Task: estimate the DFT (r2SCAN) result for ZnIn₂SnO₆ [R3] (+1.2% uniaxial strain along [0001]).
Answer: calculated band gap 1.88 eV

Q: What does PET-OMat-S (machine-learned potential) give for Cr₂AlB₂ [Cmmm]?
A: The cell volume per atom is 9.4 Å^3/atom.